Calculated properties

| Formula | Symmetry | System | Functional | Remark | Result |
|---|---|---|---|---|---|
| half-Heusler TaFeSb | - | - | r2SCAN+rVV10 | - | electron effective mass 0.35 electron masses |
| TaSTe | - | 2D sheet, +4% in-plane biaxial strain | SevenNet-0 (machine-learned potential) | - | lowest optical phonon at the zone centre (negative if imaginary) 78.11 cm⁻¹ |
| BaFe2P2 | No. 139 | - | GGA-PBE | - | density of states within about 0.2 eV of the Fermi level 0.537 states/eV per atom |
| ZrMoSi2 | No. 25 | - | SevenNet-l3i5 (machine-learned potential) | doubtful: it relaxed to a cell whose proportions differ from the given one's by over 8% | volume 16.8 Å³ per atom |